Computed values

compound & space group & case & functional & remark & result \\
\hline
diamond cubic Si & Fd-3m & C on Si's site next to interstitial F, charge 0, spin 1/2, about Cs symmetry, nucleus: Si with 1 F at 1.83 Å, 1 C at 1.95 Å and 2 Si at 2.38 to 2.39 Å, with the most spin & PBEsol on HSE06 geometries & this charge is never the stable one; probably depends on the cell's size & site spin magnetisation (Voronoi-cell integration) 0.133 electrons \\
β-Si3N4 & - & N vacancy defect, charge 0, spin 1/2, on the N site with 3 Si at a mean 1.73 Å, about Cs symmetry, nucleus: Si with 3 N at 1.73 to 1.74 Å, with the most spin & PBEsol on HSE06 geometries & - & site spin magnetisation (Voronoi-cell integration) 0.404 electrons \\
monoclinic HfO2 & - & native Hf interstitial, charge +1, spin 1/2, about C1 symmetry, nucleus: Hf with 7 O at 2.04 to 2.25 Å, 5.26 Å from the atom with the most spin & PBEsol on HSE06 geometries & - & site spin magnetisation (Voronoi-cell integration) 0.007 electrons \\
4H-SiC & - & complex formed by an O interstitial defect and O on the C site, 4H polytype, charge +1, spin 1/2, on the hexagonal site of C, about Cs symmetry, nucleus: Si with 4 C at 1.88 to 1.90 Å, 3.05 Å from the atom with the most spin, mean of 2 alike & PBEsol on HSE06 geometries & this charge is never the stable one & site spin magnetisation (Voronoi-cell integration) 0.010 electrons \\
zinc blende Si0.5Ge0.5 & - & B interstitial defect, an ordered alloy, charge 0, spin 1/2, about Cs symmetry, nucleus: Si with 1 B at 1.96 Å and 3 Ge at 2.38 to 2.47 Å, 2.92 Å from the atom with the most spin & HSE06 & this charge is never the stable one & site spin magnetisation (Voronoi-cell integration) 0.019 electrons; spin-up minus spin-down s occupation in the atom's PAW sphere 0.006 electrons; p-orbital spin population in the atom's PAW sphere -0.001 electrons; N_d↑ − N_d↓ in the atom's PAW sphere 0.004 electrons \\
sinoite (Si2N2O) & - & Ge on the Si site, charge -1, spin 1/2, about C1 symmetry, nucleus: Si with 1 O at 1.61 Å and 3 N at 1.73 to 1.75 Å, 2.99 Å from the atom with the most spin & HSE06 & this charge is never the stable one & site spin magnetisation (Voronoi-cell integration) 0.004 electrons; spin-up minus spin-down s occupation in the atom's PAW sphere -0.001 electrons; p-orbital spin population in the atom's PAW sphere -0.001 electrons \\
alpha-Al2O3 & - & W interstitial defect, charge +1, spin 1/2, about Ci symmetry, nucleus: Al with 6 O at 1.83 to 1.98 Å, 3.68 Å from the atom with the most spin, mean of 2 alike & DD-PBE0 on HSE06 geometries & - & site spin magnetisation (Voronoi-cell integration) 0.002 electrons \\
ordered Hf0.5Zr0.5O2 & Pc, #7 & Zr vacancy defect, polar orthorhombic phase, Hf and Zr in alternate (001) planes, charge -1, spin 1/2, about C1 symmetry, nucleus: Hf with 7 O at 2.06 to 2.38 Å, 3.23 Å from the atom with the most spin & DD-PBE0 on HSE06 geometries & the state is in doubt & site spin magnetisation (Voronoi-cell integration) -0.003 electrons \\